Simulation summary

glassy InGaZnO₄, O atom (neighbours Ga at 1.86 Å (which has 4 O), In at 2.15 Å (6 O), In at 2.16 Å (5 O); 2.57 Å from the defect) at interstitial H (charge -1; as H on metal; nearest metals Zn at 1.7 Å, Ga at 1.7 Å, Ga at 3.1 Å, In at 3.4 Å and In at 3.4 Å)
functional: r²SCAN ΔSCF
remark: not checked against measurements; a learned potential made the glass; usually not the lowest form at this charge; includes a lasting rearrangement of the glass; without the cell's charged background, about 0.2 eV higher per unit of positive charge
core-level O 1s binding-energy shift (relative to its element's mean in the defect-free film): -0.40 eV

m-HfO₂, iron at an interstitial site, charge +2, spin 2, about Ci symmetry, nucleus: O with 4 Hf at 2.17 to 2.28 Å, 2.57 Å from the atom with the most spin, mean of 2 alike
functional: DD-PBE0 on HSE06 geometries
remark: the sign means little, as η is near 1
quadrupole coupling eQVzz/h of ¹⁷O: 1.41 MHz

c-Si, germanium–nitrogen defect pair (Ge(Si)–N(Si)), most stable configuration of each charge state
functional: DD-r²SCAN
lowest principal value of the elastic dipole (positive if it expands the crystal) (charge 0): -16.0 eV
middle principal value of the elastic dipole (positive if it expands the crystal) (charge 0): -16.0 eV
highest principal value of the elastic dipole (positive if it expands the crystal) (charge 0): 0.2 eV

wurtzite AlN (P6₃mc), chlorine at the nitrogen position, charge +1, spin 1/2, about Cs symmetry, nucleus: Al with 4 N at 1.87 to 1.90 Å, 3.32 Å from the atom with the most spin
functional: r²SCAN on HSE06 geometries
quadrupole coupling eQVzz/h of ²⁷Al: -1.75 MHz
net spin on the atom (in its Voronoi cell): 0.011 electrons